With r2SCAN, we obtain for the zirconium-aluminum pair (Zr_Hf–Al_Hf) in monoclinic hafnium oxide (#14) (defect charge of -1) (remark: such values missed their lab check) an initial-state O 1s binding-energy shift from the perfect crystal (one atom 3.1 Å from the defect's centre) of -0.48 eV, an initial-state O 1s binding-energy shift from the perfect crystal (one atom 3.2 Å from the defect's centre) of -0.88 eV, an initial-state O 1s binding-energy shift from the perfect crystal (one atom 3.5 Å from the defect's centre) of -0.46 eV, an initial-state O 1s binding-energy shift from the perfect crystal (one atom 3.8 Å from the defect's centre) of -0.18 eV, an initial-state O 1s binding-energy shift from the perfect crystal (one atom 3.9 Å from the defect's centre) of -0.34 eV and an initial-state O 1s binding-energy shift from the perfect crystal (one atom 4.1 Å from the defect's centre) of -0.22 eV.

Calculations on the yttrium-tantalum pair (Y_Hf–Ta_Hf) in HZO (#7) (ferroelectric orthorhombic phase with alternating (001) planes of Hf and Zr, q = 0) with r2SCAN (remark: such values missed their lab check) yield an initial-state O 1s binding-energy shift from the perfect crystal (mean over 2 atoms 3.1 Å from the defect's centre) of -0.20 eV, an initial-state O 1s binding-energy shift from the perfect crystal (one atom 3.2 Å from the defect's centre) of 0.25 eV, an initial-state O 1s binding-energy shift from the perfect crystal (one atom 3.7 Å from the defect's centre) of 0.42 eV, an initial-state O 1s binding-energy shift from the perfect crystal (one atom 3.8 Å from the defect's centre) of 0.02 eV, an initial-state O 1s binding-energy shift from the perfect crystal (one atom 3.9 Å from the defect's centre, the lower in value of 2 sorts there) of -0.24 eV and an initial-state O 1s binding-energy shift from the perfect crystal (one atom 3.9 Å from the defect's centre, the higher in value of 2 sorts there) of 0.15 eV.